Simulation summary

Q: What does PBEsol give for a (0001) surface slab of AcAt3 (about 12 Å thick, with Cl for the outermost At)?
A: The ionization potential (IP) is 4.87 eV.

Q: What does HSE06 give for the (100) surface of Li2ZnSiS4 (space group I-4) (11.1 Å film)?
A: The ionization potential (IP) is 7.03 eV.

Q: What does HSE06 give for the (100) surface of Hg3ZnSe4 (space group I-42m) (6.0 Å film)?
A: The ionization potential (IP) is 6.49 eV.

Q: What does r²SCAN give for a (1 0 0)-oriented MgPbSe2 surface (space group C2/m) (4.0 Å film)?
A: The ionization potential (IP) is 5.02 eV.